Computed values

Formula; Symmetry; Method; Remark; Result
Sc3MgO; Pm-3m; r²SCAN; -; "energy above the lowest-energy combination of other phases -21 meV atom⁻¹; electronic DOS g(E_F) 0.52 per eV per atom"
CdIn₃GeN₅; No. 20; r²SCAN; -; energy above the lowest-energy combination of other phases 26 meV atom⁻¹
PbHg₄CdZn₃Sn₃O₁₆; No. 3; r²SCAN; -; energy above the lowest-energy combination of other phases 43 meV atom⁻¹
Pt₄InSn; No. 26; r²SCAN; with spin-orbit coupling; energy above the lowest-energy combination of other phases 87 meV atom⁻¹
In₃ZrSn₃O₁₂; No. 146; r²SCAN; with spin-orbit coupling; energy above the lowest-energy combination of other phases 121 meV atom⁻¹
Hf₇Ti₂CdSn₂; No. 123; r²SCAN; -; "energy above the lowest-energy combination of other phases 57 meV atom⁻¹; electronic DOS g(E_F) 0.72 per eV per atom"